According to transition-state theory on ωB97M-V//r2SCAN+rVV10, tricarbonyl(trimethylenemethane)ruthenium adsorbed on a full inhibitor layer of butylphosphonic acid (bound by BuPO3H2 + OH* → PC4H10O3* + H2O; 3.4 per nm²) on amorphous TiO2 with 4.1 OH per nm² (1.46 nm² cell, gas at 10 Pa) (remark: not checked against measurements; one patch of a glass that a learned potential made; with estimated vibrations) has a log₁₀ of the equilibrium fractional surface coverage of the undissociated molecule at 250 °C, reactions excluded of -6.8.